Simulation summary

Task: estimate the a dielectric-dependent hybrid + spin-orbit coupling result for a LaScO3/LaAl0.25Sc0.75O3 heterostructure (substrate: LaAl0.25Sc0.75O3(001)) (remark: this method failed a lab check: barrier for electrons).
Answer: electron barrier from the first layer into the second 0.102 eV

Q: What does r2SCAN+rVV10 give for the cubic ZnS(110)/Si(110) heterojunction (remark: this method missed its lab check)?
A: The conduction offset (film less substrate) is 0.56 eV.

Q: What does r2SCAN+rVV10 give for I4/mcm W5Si3(100) on P4/nmm BaHI(001)?
A: The shortest distance across is 2.83 Å and the interface dipole is 0.35 eV.

Q: What does r2SCAN with HSE06 band edges give for Hf3Si2 on a Si(001) substrate, with S segregation (remark: this method failed its lab check)?
A: The electron barrier is 0.26 eV and the hole barrier is 0.86 eV.

Task: estimate the r2SCAN+rVV10 result for CuGaO2(01-12) covered by CuAl(001).
Answer: shortest distance across 1.86 Å and interface dipole -0.14 eV

Q: What does r2SCAN+rVV10 give for R-3c Ga2O3(0001) on P63/mmc Co(0001) (remark: an idealized interface; this method failed its lab check)?
A: The inverse interface capacitance with frozen ions is -1.2 m²/F and the added equivalent oxide thickness with frozen ions is -0.4 Å.

Task: estimate the r2SCAN+rVV10 result for Ni(110) covered by cubic HfO2(110) (remark: this method missed its lab check).
Answer: electronic permittivity of the film along the normal 4.93

Task: estimate the r2SCAN+rVV10 result for Ag(111) in contact with Mg2SiO4(100).
Answer: spacing 2.31 Å

Q: What does r2SCAN+rVV10 with HSE06 band edges give for the Si3Ge(110) [diamond structure (100)]/PdS2(001) heterojunction?
A: The valence offset (film less substrate) is -0.16 eV and the conduction offset (film less substrate) is -0.24 eV.

Q: What does r2SCAN+rVV10 give for Re(0001) on MgTiO3(0001) (ilmenite structure) (remark: this method failed a lab check: a work of adhesion's change between two substrates)?
A: The work of separation is 0.95 J/m², the work of adhesion (at most twice the metal's surface energy) is 0.95 J/m² and the contact angle is 135 degrees.

Q: What does DFT-r2SCAN give for Zn substituting for Ga at the Al(001)/GaAs(001) interface, As-terminated (1.56×10¹⁴ cm⁻²) (remark: the reference site may not be converged; an idealized interface; this method failed its lab check on Si and Ge)?
A: The segregation energy (from the interior of GaAs) is -0.43 eV.

Task: estimate the r2SCAN with HSE06 band edges result for VB on a β-Ga2O3(100) substrate (remark: this method failed its lab check).
Answer: electron barrier 0.12 eV and hole barrier 4.06 eV